{"formula": "reaction Ir(EtCp)(cod)* → Ir(cyclo[CCH2CH2CHCHCH2CH2CH])(EtCp)* + H* on Ir(111) precovered with 7.4 O per nm²", "case": "1.61 nm² cell, cod: 1,5-cyclooctadiene", "xc": "optB88-vdW//rev-vdW-DF2", "remark": "the same calculation in rev-vdW-DF2 missed its lab check on clean surfaces' barriers; any barrier to entering the layer is left out", "Ea,app (from the gas-phase reactant) [eV]": -0.43}
{"formula": "reaction cyclo[C(CCH)CHCHCHCHCH]* → cyclo[C(CCH)CCHCHCHCH]* + H* on Mo(110) precovered with 10.7 O per nm²", "case": "slab cell with a surface area of 1.12 nm²", "xc": "r2SCAN+rVV10//rev-vdW-DF2", "remark": "the same calculation in rev-vdW-DF2 missed its lab check on clean surfaces' barriers; the layer has a lower arrangement that the search missed; the layer rearranges into a higher form than its reference, and a lower one may exist; any barrier to entering the layer is left out", "Ea,app (from the gas-phase reactant) [eV]": -2.58}
{"formula": "detachment of acac from SiH3 in SiH3OC(CH3)(CHC(CH3)(O))* on Ru(0001), with both fragments remaining adsorbed", "case": "acac: acetylacetonate", "xc": "r2SCAN+rVV10//rev-vdW-DF2", "remark": "the same calculation in rev-vdW-DF2 missed its lab check; it probably has a faster way to split; only an estimate, as no saddle converged; a reactant or product has no intact minimum", "Ea,app (from the gas-phase reactant) [eV]": -3.88}